Calculated properties

With r2SCAN+rVV10, we obtain for monoclinic BeCsAs in C2/m a mean Bader charge (Cs) of 0.73 e, a mean Bader charge (Be) of 1.56 e and a mean Bader charge (As) of -2.29 e.

With r2SCAN+rVV10, we obtain for monoclinic C10H14 in P2_1/c a mean Bader charge (C) of -0.05 e and a mean Bader charge (H) of 0.04 e.

Calculations on rhombohedral TlSeO4 in R32 with r2SCAN yield a mean Bader charge (Tl) of 1.34 e, a mean Bader charge (Se) of 2.95 e and a mean Bader charge (O) of -1.07 e.

Calculations on orthorhombic Au5Rb4Cs3O2 in Immm with r2SCAN yield a mean Bader charge (Cs) of 0.78 e, a mean Bader charge (Rb) of 0.80 e, a mean Bader charge (Au) of -0.61 e and a mean Bader charge (O) of -1.24 e.

With r2SCAN+rVV10, we obtain for monoclinic C11H14N2O5 in P2_1 a mean Bader charge (C) of 0.60 e, a mean Bader charge (H) of 0.13 e, a mean Bader charge (O) of -1.18 e and a mean Bader charge (N) of -1.32 e.

Calculations on monoclinic WICl3 in C2/m with r2SCAN+U+rVV10 yield a mean Bader charge (W) of 1.89 e, a mean Bader charge (I) of -0.24 e and a mean Bader charge (Cl) of -0.55 e.

With r2SCAN, we obtain for Li2Nb2SeS3 in P3m1 a mean Bader charge (Li) of 0.89 e, a mean Bader charge (Nb) of 1.47 e, a mean Bader charge (Se) of -1.08 e and a mean Bader charge (S) of -1.22 e.

With r2SCAN, we obtain for rhombohedral GaInO3 in R-3 a mean Bader charge (In) of 1.95 e, a mean Bader charge (Ga) of 2.00 e and a mean Bader charge (O) of -1.32 e.

With r2SCAN, we obtain for Na3U2VSe6 in C2/m a mean Bader charge (Na) of 0.86 e, a mean Bader charge (U) of 1.90 e, a mean Bader charge (V) of 1.27 e and a mean Bader charge (Se) of -1.28 e.

With r2SCAN, we obtain for ZrAgZnIn in Pmmm a mean Bader charge (Zr) of 1.36 e, a mean Bader charge (Ag) of -0.69 e, a mean Bader charge (Zn) of -0.35 e and a mean Bader charge (In) of -0.32 e.

With r2SCAN+U, we obtain for monoclinic Li4Mn3VP4O16 in Pm a mean Bader charge (Li) of 0.91 e, a mean Bader charge (Mn) of 1.60 e, a mean Bader charge (V) of 1.58 e, a mean Bader charge (P) of 3.86 e and a mean Bader charge (O) of -1.59 e.

Calculations on SrZn2Ge2 in I4/mmm with r2SCAN yield a mean Bader charge (Sr) of 1.39 e, a mean Bader charge (Zn) of -0.14 e and a mean Bader charge (Ge) of -0.56 e.

With r2SCAN+rVV10, we obtain for monoclinic C8H5ClO3 in P2_1/c a mean Bader charge (C) of 0.34 e, a mean Bader charge (H) of 0.22 e, a mean Bader charge (O) of -1.19 e and a mean Bader charge (Cl) of -0.21 e.

With r2SCAN, we obtain for orthorhombic In3Zr2Sc in Cmmm a mean Bader charge (Sc) of 1.27 e, a mean Bader charge (Zr) of 0.86 e and a mean Bader charge (In) of -0.99 e.

With r2SCAN, we obtain for orthorhombic RhCrP in Pnma a mean Bader charge (Cr) of 1.00 e, a mean Bader charge (Rh) of -0.42 e and a mean Bader charge (P) of -0.58 e.

With r2SCAN, we obtain for tetragonal AuMnLaGe2 in I-4m2 a mean Bader charge (La) of 1.54 e, a mean Bader charge (Mn) of 0.65 e, a mean Bader charge (Au) of -0.94 e and a mean Bader charge (Ge) of -0.62 e.